DFT results

The Hf–F complex (Hf_Si–F_i) in quartz (silicon(IV) oxide) in P3_221 (spin state with total moment 1 μB for defect charge 0 and 0 μB for defect charge -1, metastable form of the defect at charge -1) was studied in HISS (remark: such values missed their lab check), where its spectral width of the emission at T = 0 K (e⁻ capture, initial q = 0) equals 0.77 eV and its luminescence band width at 0 K for capture of a hole by the defect with charge -1 equals 0.62 eV.
Within r2SCAN, Bi on In's site in zinc-blende InP in F-43m (net spin 0 μB at charge +2 and 1 μB at charge +1) (remark: such values missed their lab check) is found to have a spectral width of the emission at T = 0 K (e⁻ capture, initial q = +2) of 0.17 eV.
Within HISS, an Ag dopant on an Al site (Ag_Al) in aluminium nitride (M_tot = 1 μ_B at q = -1, M_tot = 0 μ_B at q = -2) (remark: such values missed their lab check) is found to have a spectral width of the emission at T = 0 K (e⁻ capture, initial q = -1) of 0.49 eV and a luminescence band width at 0 K for capture of a hole by the defect with charge -2 of 0.49 eV.
A Ga antisite on the As site (Ga_As) in gallium monoarsenide (M_tot = 1 μ_B at q = -1, M_tot = 0 μ_B at q = -2) was studied in HISS (remark: such values missed their lab check), where its spectral width of the emission at T = 0 K (e⁻ capture, initial q = -1) equals 0.20 eV and its luminescence band width at 0 K for capture of a hole by the defect with charge -2 equals 0.15 eV.